Calculated properties

Ti2GeN (space group P63/mmc), +2.25% shear strain between [0001] and [1-100] by DFT-PBEsol -> theoretical band gap 0.00 eV